First-principles data

Q: What does SCAN+rVV10 give for GaAlZn4La6 in I4/mmm, no. 139?
A: The formation energy per atom is -0.39 eV per atom.

Q: What does hybrid DFT (HSE06) give for CdPb3S4 in Pmmm, no. 47?
A: The mean atomic volume is 25.0 Å³/atom.